Simulation summary

crystal	symmetry	case	method	remark	result
BN	F-43m	(100) surface, 18.0 Å slab, with a stepped cut in a cell of 5.11 × 5.11 Å, for the B atom 1.24 Å below the outermost atom	r2SCAN	may depend on the slab's thickness	Bader charge 2.25 e; shortest B-N interatomic distance 1.492 Å
ZrO₂	P4₂/nmc, tetragonal	(001)-oriented surface, tetragonal structure, 15.7 Å slab, cut between atomic planes 0.56 Å apart, with O outermost on both sides, reconstructed in a cell of 3.60 × 7.20 Å, for the O atom 0.01 Å below the outermost atom	r2SCAN	-	Bader charge -1.28 e; shortest O-Zr interatomic distance 1.989 Å
TiO2	P42/mnm	(001) surface, rutile-type structure, 17.7 Å slab, with a stepped cut in a cell of 4.60 × 9.19 Å, for the Ti atom 1.47 Å below the outermost atom	r2SCAN	may depend on the slab's thickness	Bader charge 2.29 e; shortest Ti-O interatomic distance 1.816 Å
IrAl₃	P6₃/mmc, hexagonal	(0001)-oriented surface, Na₃As-structured slab, 15.5 Å thick, cut with steps, 8.53 by 8.53 Å periodic cell, inter-axis angle 60°, on one of the two faces, the Al atom 2.33 Å below the topmost atom	r2SCAN	r2SCAN probably overstates the clean faces' magnetism; may depend on the slab's thickness	Bader charge 1.86 e; shortest Al-Ir interatomic distance 2.47 Å